Computed values

GGA-PBEsol run on tetragonal Y3Rh2Ag in P4/mmm, under biaxial strain of -1.5% in the (001) plane finished: cell volume per atom = 20.3 Å^3/atom
HSE run on monoclinic ZnInGaZrN4 in Pm finished: K0 = 152 GPa